| formula | method | remark | result |
|---|---|---|---|
| WTeSe/PbI<sub>2</sub> vdW heterojunction | r²SCAN+rVV10 with HSE06 band edges | - | band offset CBM(top layer) − CBM(bottom layer) 0.350 eV |
| bcc Mo(100)/tetragonal Sr<sub>4</sub>As<sub>2</sub>O(001) junction | r²SCAN+rVV10 | - | closest atomic contact across the interface 2.63 Å; interfacial dipole shift 1.99 eV |
| cubic Ar(111)/cubic SrF<sub>2</sub>(111) junction | r²SCAN+rVV10 | - | W<sub>sep</sub> 0.0967 J/m2; closest atomic contact across the interface 3.47 Å; interfacial dipole shift -0.103 eV |
| SrTiO<sub>3</sub>/CaTi<sub>0.5</sub>Zr<sub>0.5</sub>O<sub>3</sub> interface on a (001) NaNbO<sub>3</sub> substrate | a dielectric-dependent hybrid + SOC | - | band offset VBM(first layer) − VBM(second layer) 0.464 eV; calculated bandgap of the first layer 3.48 eV; calculated bandgap of the second layer 4.86 eV |
| InP/Ga<sub>0.25</sub>In<sub>0.75</sub>P interface on a (001) InP substrate | HSE06 + SOC | - | band offset CBM(second layer) − CBM(first layer) 0.0430 eV; band offset VBM(first layer) − VBM(second layer) -0.0897 eV; calculated bandgap of the first layer 1.38 eV; calculated bandgap of the second layer 1.34 eV |
| tetragonal Ba<sub>2</sub>ZrO<sub>4</sub>(110)/monoclinic TaON(100) junction | r²SCAN+rVV10 | - | W<sub>sep</sub> 1.79 J/m2; closest atomic contact across the interface 1.85 Å; interfacial dipole shift -1.46 eV |
| TiSi2 on AlAs(001) | r²SCAN with HSE06 band edges | this method failed a lab check: a barrier's change between two contacts on one III–V crystal; this method failed a lab check: a barrier's change between two nitrides or other such compounds on Si or Ge | φ<sub>Bn</sub> 0.762 eV; φ<sub>Bp</sub> 1.23 eV |
| α-GaGeTe(0001)/orthorhombic Cs<sub>2</sub>Se<sub>3</sub>(110) junction | r²SCAN+rVV10 | - | W<sub>sep</sub> 0.216 J/m2; closest atomic contact across the interface 3.40 Å; interfacial dipole shift 0.464 eV |
| AlP(110)–In interface | r²SCAN with HSE06 band edges | this method failed a lab check: a barrier's change between two contacts on one III–V crystal; this method failed a lab check: a barrier's change between two nitrides or other such compounds on Si or Ge | φ<sub>Bn</sub> 1.10 eV; φ<sub>Bp</sub> 1.15 eV |
| P-3m1 PtSe2(0001) on P63/mmc C(0001), fit 2 | r²SCAN+rVV10 | - | W<sub>sep</sub> 0.335 J/m2; closest atomic contact across the interface 3.46 Å; contact potential across the interface 0.646 eV |
| fcc Pt(111)/tetragonal Mn<sub>2</sub>Au(110) junction | r²SCAN+rVV10 | - | W<sub>sep</sub> 4.41 J/m2; closest atomic contact across the interface 2.63 Å; contact potential across the interface 1.17 eV |
| cubic TiN(100)/orthorhombic SiSe<sub>2</sub>(010) junction | r²SCAN+rVV10 | this method failed a lab check: work of separation | W<sub>sep</sub> 0.501 J/m2 |
| Si<sub>0.53125</sub>Ge<sub>0.375</sub>Sn<sub>0.09375</sub>/Si<sub>0.46875</sub>Ge<sub>0.40625</sub>Sn<sub>0.125</sub> interface on a (110) Ge substrate | HSE06 + SOC | - | band offset CBM(second layer) − CBM(first layer) 0.0305 eV; band offset VBM(first layer) − VBM(second layer) -0.0770 eV; calculated bandgap of the first layer 0.835 eV; calculated bandgap of the second layer 0.789 eV |
| single-layer WSe<sub>2</sub> supported on Nb(110) | r²SCAN+rVV10 | - | unrelaxed interfacial cleavage energy 1.39 J/m2; sheet-to-surface distance 2.45 Å; contact work function 4.62 eV; sheet-induced vacuum level shift -0.438 eV |
| orthorhombic AlInN<sub>2</sub>(010) [wurtzite (10-10)]/monoclinic TaON(100) heterojunction | r²SCAN+rVV10 with HSE06 band edges | - | band offset VBM(film) − VBM(substrate) 1.14 eV; band offset CBM(film) − CBM(substrate) 0.580 eV |
| cubic YPt<sub>3</sub>(100)/rock-salt ThP(100) junction | r²SCAN+rVV10 | - | W<sub>sep</sub> 3.46 J/m2; closest atomic contact across the interface 2.51 Å; contact potential across the interface 2.43 eV |